When triclinic SnZrMoHfSe8 in P-1 is calculated with rev-vdW-DF2, the cell volume per atom is 24.4 Å^3/atom.
When a (10-10)-oriented trigonal MoZrN2 surface in P31m (6.0 Å film) is calculated with PBEsol, the workfunction is 3.57 eV.
When the (100) surface of Nd2Fe2O3Se2 in I4/mmm (3.9 Å film) is calculated with PBEsol+SOC, the surface energy per unit area is 0.71 J/m^2.
We ran HSE06 on Y2S2Te in Immm and found that its G_VRH is 24.03 GPa, its polycrystalline Young's modulus (Hill) is 62.20 GPa, its VRH Poisson's ratio is 0.294, its polycrystalline longitudinal elastic wave velocity v_l is 4.502 km s⁻¹, its aggregate shear-wave velocity V_S is 2.431 km s⁻¹ and its Debye temperature (elastic) is 259.5 K.
When a neutral Tl monovacancy (site 1 of 2) in monoclinic BiTl2AsTe4 in P2/m (32-atom cell, from the pure elements) is calculated with r2SCAN (remark: doubtful: the cell's symmetry or starting geometry may have kept it from a lower structure), the E_f is 0.89 eV.
We ran PBEsol+D3 on a freestanding sheet of beta-diarsenic tritelluride in R-3m (2 layers) and found that its harmonic mean of the directional hole effective masses is 0.217 m_e.
When a (100)-oriented tetragonal Al4Ag5 surface in I4/mmm (8.7 Å film) is calculated with vdW-DF3-opt1, the DOS near E_F (about ±0.2 eV) is 0.344 states/eV per atom.
We ran optB88-vdW on a Pb-for-In substitution in hexagonal InAu in P63/mmc (1 in 16) and found that its DOS near E_F (about ±0.4 eV) is 0.378 states/eV per atom.
We ran MS-PBEl on a neutral Ni monovacancy (site 1 of 3) in orthorhombic Al6Cu2Ni3Co in Amm2 (24-atom cell) and found that its DOS near E_F (about ±0.4 eV) is 0.381 states/eV per atom.
We ran LDA on hexagonal Mn6BGe2 in P-62m and found that its magnetic moment is 1.65 Bohr magnetons per atom.
When a (010)-oriented monoclinic CoFeLa2CGe2 surface in Cm (6.0 Å film) is calculated with HSE06, the workfunction is 3.51 eV.
When a Sn-for-Ta substitution (next to 5 Si, 2 Ta and 8 V) in orthorhombic ordered Ta1.5Nb0.5V3Si3 in Amm2 (1 in 6) is calculated with PBEsol, the DOS near E_F (about ±0.4 eV) is 0.768 states/eV per atom.
When an O-for-C substitution (site 1 of 3) in hexagonal ordered W0.8Mo0.2C in P-6m2 (5% O) is calculated with PBEsol+DMFT, the largest long-lived d-shell local moment in the paramagnetic state is 0.060 Bohr magnetons and the maximum equal-time d-shell moment is 1.706 Bohr magnetons.
We ran LDA on a (110)-oriented film of NiCo2Ru2Si10 (about 9 Å thick (on the ordered crystal's own axes), with Ir for the outermost Co) and found that its workfunction is 5.08 eV.
When orthorhombic VBa2N3 in Cmce is calculated with RS-DDH, the calculated largest energy gap near the Fermi level is 2.581 eV and the calculated HOMO-LUMO gap is 2.581 eV.
When tetragonal TlCd2AgS4 in I-42m is calculated with DD-PBE0 (remark: doubtful), the calculated largest energy gap near the Fermi level is 1.010 eV.